Simulation summary

r2SCAN+D3(BJ) predicts that Pt$_3$Se$_4$Te$_2$ (P3m1, No. 156) (under 2 GPa) has an electronic DOS in a window of about ±0.2 eV centered on the Fermi energy of 0.293 states/eV per atom. r2SCAN predicts that YN (P63/mmc) (+4.5% shear strain between [1-100] and [11-20]) has a calculated bandgap of 1.12 eV. In experiments on unstrained YN (Fm-3m), the band gap is 1.5 eV. r2SCAN gives half-Heusler lithium zinc phosphide ((111)-plane biaxial strain: -2%) a strain energy E$_s$ of 7.420 meV per atom and an average in-plane normal stress (+ tensile, − compressive) of -3.776 GPa. PET-MAD-S 1.6 (machine-learned potential) predicts that Al$_3$Ni$_2$ (Immm, No. 71) ((100)-plane biaxial strain: +2%) has a strain energy E$_s$ of 7.613 meV per atom and an average in-plane normal stress (+ tensile, − compressive) of 4.441 GPa. rVV10 gives Mg2Cu3S4Te (R3m) (+3% uniaxial strain along [0001]) an electronic DOS in a window of about ±0.2 eV centered on the Fermi energy of 0.643 states/eV per atom. HSE06 predicts that NbCu5 (F-43m) (at 6 GPa) (remark: without LO-TO splitting) has a maximum zone-center phonon frequency (no LO-TO splitting) of 399 cm⁻¹. PBEsol gives AgAlS$_2$ (silver aluminum sulfide) (R3m, No. 160) a calculated bandgap of 1.64 eV. As measured, AgAlS2 (chalcopyrite, I-42d) has a band gap of 3.13 eV. PBEsol+D3(BJ) gives CsSbCl$_6$ (cesium hexachloroantimonate) (R$\bar{3}$, No. 148) a frequency of the lowest Γ-point optical mode (negative values denote imaginary frequencies) of 51.72 cm⁻¹. LDA predicts that LaCaCu$_2$Ga$_2$ (P$\bar{3}$m1, No. 164) (at the lattice parameters of SrCaCu$_2$Ga$_2$) has an electronic DOS in a window of about ±0.2 eV centered on the Fermi energy of 0.859 states/eV per atom. PBEsol predicts that Ti6HfSiC4 (P-6m2) (on the lattice of Ti6AlSiC4) has a calculated bandgap of 0.00 eV. PET-OMAD-S (machine-learned potential) predicts that MoB3 (R-3m) has an average volume per atom of 9.1 A^3/atom. PBEsol gives BiSO$_3$F (P2$_1$/m, No. 11) (remark: without LO-TO splitting) a maximum zone-center phonon frequency (no LO-TO splitting) of 948 cm⁻¹.